{"compound": "In vacancy near the Al2O3/InP(001) interface with In termination", "system": "at 6.5 Å into InP off interface 1, the cation-terminated InP (001) upper face bordering Al2O3, with bonds to 4 P", "method": "TASK", "remark": "one site in one model; shallow levels aren't counted; the defect moves or rebonds away from this site", "charge state with minimum formation energy at the InP VBM [e]": 1, "thermodynamically stable charge state at E_F = E_CBM in InP [e]": -3}